Tl2CoFeO6 (R3, No. 146) by r2SCAN+U -> smallest separation ΔE_min to the next band for near-edge hole states 0.02 eV, lowest hole effective mass in any crystal direction 2.33 m_0, effective hole mass m_h* along the direction of largest mass 3.21 m_0, VB1–VB2 splitting at the VBM 0.41 eV
Pd2Au (Pnma, No. 62) by DFT (r2SCAN) -> crystallographic density D_x 14.40 g cm⁻³, energy relative to the most stable decomposition products 7 meV atom⁻¹, cohesive energy of the solid 3.94 eV atom⁻¹, DOS(E_F) 1.01 per eV per atom
NaPd2In (I4/mmm) by DFT (r2SCAN) -> planar-surface α_s 31 %, localised surface plasmon Q factor (−ε_1/ε_2) for 633 nm light 0.80, reflectance at 633 nm 65 %, daylight transmittance at a film thickness of 10 nm 39 %, variation of reflectance R with polarisation at 633 nm 13 points, second-highest principal plasma energy divided by the highest 0.70
Ti2NbIn (Fm-3m, No. 225) by DFT (PBEsol) -> net spin moment 0.00 μB/atom
K2PtS2 (Immm, No. 71) by DFT (r2SCAN) -> static ε_r 8.4
Pb5Po3Se2 (R-3m, No. 166) by hybrid DFT (HSE06) -> theoretical smallest direct gap 0.66 eV
WOSCl6 (P1, No. 1) by r2SCAN+rVV10 -> net spin moment 0.00 μB/atom
PdGaO2 (R-3m) by phonons alone in PBEsol, at 300 K -> electron mean free path λ (300 K) 50.4 nm